DFT results

According to r2SCAN+rVV10, CoPt2IrTe6 in P-3m1 has an atomic volume of 23.3 Å3/atom.